Cu2O(O2) (C2/c); r²SCAN+U; bulk modulus B: 125 GPa
tetragonal CrVWO6 (chromium vanadium tungsten oxide) (P-421m, No. 113); r²SCAN+U; bulk modulus B: 229 GPa
tetragonal intermetallic CrPt (P4/mmm, No. 123); GGA-PBEsol; bulk modulus B: 248 GPa
Co2Rh (Pnma); GGA-PBEsol; bulk modulus B: 242 GPa
FePd2Ga7 (I4/mmm); r²SCAN; bulk modulus B: 98 GPa
monoclinic LiFe(SO4)F (C2/c, No. 15); r²SCAN+U; bulk modulus B: 77 GPa
rhombohedral VCr3B8 (vanadium chromium boride) (R-3m, No. 166); r²SCAN; bulk modulus B: 262 GPa
CaAuOF (R3m); r²SCAN; bulk modulus B: 69 GPa
ScO2 (P42/nmc); r²SCAN; bulk modulus B: 184 GPa
rhombohedral Sr4Tc5O15 (strontium technetium oxide) (R-3m, No. 166); r²SCAN; bulk modulus B: 197 GPa
cubic Ba2MoTcO6 (barium molybdenum technetium oxide) (Fm-3m, No. 225); r²SCAN; bulk modulus B: 184 GPa
tetragonal Y2Fe2O5F2 (I41/amd, No. 141); r²SCAN; bulk modulus B: 171 GPa
YFeBC (Pmc21); r²SCAN; bulk modulus B: 136 GPa
cubic PtAlSi (platinum aluminum silicide) (F-43m, No. 216); r²SCAN; bulk modulus B: 166 GPa
trigonal BCN (P-3m1, No. 164); r²SCAN; bulk modulus B: 390 GPa
Ca2FeN3 (C2/c); r²SCAN; bulk modulus B: 102 GPa
LiHg4SbTe3 (P-43m); r²SCAN+rVV10; bulk modulus B: 41 GPa
tetragonal intermetallic NbV2Ga (P42/mmc, No. 131); r²SCAN; bulk modulus B: 137 GPa
hexagonal La2PtBiSb (lanthanum platinum bismuth antimonide) (P-6m2, No. 187); r²SCAN+D4; bulk modulus B: 75 GPa
orthorhombic TaRu16Si15 (tantalum ruthenium silicide) (Pmmm, No. 47); r²SCAN; bulk modulus B: 278 GPa
HfMnCo2B2 (P6/mmm); r²SCAN; bulk modulus B: 245 GPa
Si3PF (Cmc21); r²SCAN+rVV10; bulk modulus B: 36 GPa
Mn5SiB2 (I4/mcm); r²SCAN; bulk modulus B: 164 GPa
hexagonal Fe3Ir8Ge (iron iridium germanide) (P-62m, No. 189); r²SCAN; bulk modulus B: 282 GPa